Simulation summary

(0 0 1) Zn$_{5}$Rh$_{6}$B surface (Immm), 6.1-Å-thick slab
functional: PBEsol
surface energy: 1.84 J/m2

Pb$_{3}$S$_{2}$I$_{2}$, slab cut parallel to the (110) plane, slab thickness of about 12 Å, indexed in the ordered cell, Pb atoms nearest the surface replaced with Sr
functional: HSE06
ionization energy: 6.11 eV

Pd$_{7}$Ta (C2/m), Li at the Pd position (next to 8 Pd and 4 Ta), 1/28 substitution
functional: HSE06
density of states within about 0.4 eV of the Fermi level: 0.304 states/eV per atom

CaSrNI (R$\bar{3}$m)
functional: PBEsol+D3(BJ)
computed band gap: 2.20 eV

VWMoMn (F-43m), neutral V-on-Mn antisite, 32-atom cell
functional: SOGGA
remark: doubtful: the moment doesn't fit the electron count, so bands are partly filled on this k-mesh
net spin moment of the cell: 0.622 μB
largest spin moment on one atom: 0.175 μB

Y$_{4}$C$_{5}$ (Pbam), La at the Y position (5-fold site), 1/16 substitution
functional: r2SCAN+SOC
remark: doubtful: the cells may differ in a second way, such as a distortion that only some of them made, so their differences needn't come from the stated change
density of states within about 0.4 eV of the Fermi level: 0.316 states/eV per atom

(1 0 0) Zn$_{2}$CdMg$_{2}$S$_{5}$ surface (I$\bar{4}$m2), 5.9-Å-thick slab
functional: HSEsol
electron affinity: 3.30 eV

Sc$_{2}$Sb$_{2}$Se$_{3}$Te$_{3}$ (Cm), ultrathin sheet, layer number N = 1
functional: PET-OMAD-S+D3(BJ) (machine-learned potential)
formation energy: -0.60 eV/atom

PtSn$_{2}$VS$_{8}$ (Cm), ultrathin sheet, layer number N = 1
functional: rVV10
net magnetic moment: 0.08 μB/atom

NbAlMg$_{4}$O$_{8}$ (F$\bar{4}$3m), neutral Nb vacancy, pure-element reservoirs, 56-atom supercell
functional: HSE06
remark: doubtful: it includes the strain energy of another functional's geometry
formation energy: 18.61 eV

(0 0 1) MnZrGe surface (I4/mmm), 13.5-Å-thick slab
functional: r2SCAN
net magnetic moment: 1.06 μB/atom

(1 1 0) anatase titanium(IV) oxide surface, 6.7-Å-thick slab
functional: LDA
ionization energy: 6.75 eV
experimental value: TiO2 (anatase, I41/amd): ionisation energy = 7.3 eV (valence band maximum relative to vacuum)

BaSrCa2Zn4Sn4 (C2/m)
functional: r2SCAN
remark: doubtful: it relaxed to a cell whose proportions differ from the given one's by over 8%
formation energy: -0.60 eV/atom

HfCoSi2 (Cmcm), (001) surface, 7.8 Å film
functional: HSEsol
remark: doubtful: it includes the strain energy of another functional's geometry
surface energy: 1.95 J/m2

(10$\bar{1}$0) Al$_{2}$W$_{3}$Ti$_{3}$ surface (R32), 10.2-Å-thick slab
functional: r2SCAN
surface energy: 2.38 J/m2

Ru$_{2}$YGeP (I4mm), neutral Y vacancy, pure-element reservoirs, 25-atom supercell
functional: PET-OMat-S (machine-learned potential)
formation energy: 3.73 eV

Ni3Ti-type Pt$_{3}$Ti, In at the Ti position (site 1 of 2), 1/8 substitution
functional: HISS
remark: doubtful: the average over energy may be far from the value at the Fermi level itself, and can even change the other way
density of states within about 0.4 eV of the Fermi level: 0.307 states/eV per atom

Ga$_{8}$Ru$_{5}$CoFe$_{2}$ (I4/mmm)
functional: PBEsol+DMFT
largest lasting moment of a d shell in the paramagnet: 1.593 μB
largest instantaneous moment of a d shell: 2.197 μB
mass enhancement of the quasiparticles: 2.507

CuBSe$_{2}$ (C2/m), I at the Se position (3-fold site), 1/16 substitution
functional: PBEsol
substitution energy: 0.22 eV

CsZnInCl6 (P312)
functional: LDA
computed smallest direct gap: 3.508 eV

TiIr7 (Fm-3m), Ni substituting for Ir (next to 10 Ir and 2 Ti), 1 in 28
functional: PBEsol
density of states within about 0.4 eV of the Fermi level: 0.757 states/eV per atom

Ni$_{4}$Re (I4/m)
functional: r2SCAN+rVV10
volume: 11.1 Å³/atom

SrSeV$_{2}$O$_{8}$ (C2/m)
functional: SCAN+rVV10
computed band gap: 1.92 eV

thallous triiodide (TlI$_{3}$) (Pnma), (0 0 1)-oriented surface, 14.4-Å-thick slab
functional: HSE06
surface energy: 0.03 J/m2

(0 0 1) BiCuSrS$_{3}$ surface (P2$_{1}$/m), 8.4-Å-thick slab
functional: HSE06
electron affinity: 2.82 eV

W$_{3}$NbSe$_{8}$ (Pmm2)
functional: HSE06+D3(BJ)
density of states within about 0.4 eV of the Fermi level: 0.194 states/eV per atom

BiRu$_{2}$Ba$_{3}$O$_{9}$ (P$\bar{3}$m1), neutral Ru vacancy, 30-atom supercell
functional: HSE06
density of states within about 0.4 eV of the Fermi level: 0.375 states/eV per atom

ordered Hg$_{0.75}$Zn$_{0.25}$Se (I$\bar{4}$2m), Tl at the Hg position (site 2 of 2), 1/12 substitution
functional: r2SCAN
computed gap between filled and empty levels: 0.000 eV

InZnCoZr (F$\bar{4}$3m), neutral In vacancy, pure-element reservoirs, 32-atom supercell
functional: SOGGA
remark: doubtful: it includes the strain energy of another functional's geometry
formation energy: 1.48 eV

(1 0 0) TiHfSi surface (P4/nmm), 11.2-Å-thick slab
functional: r2SCAN
work function: 3.95 eV

Fe12PtPd3 (Im-3m), Cd substituting for Pd, 1 in 6
functional: PBEsol
lattice constant a: 7.359 Å
mean distance from the doped site to its 12 nearest neighbours: 2.630 Å
change in volume per atom: 0.547 %

(1 1 0) IrMnCrSi surface (F$\bar{4}$3m), 4.1-Å-thick slab
functional: HSE06
computed band gap: 0.00 eV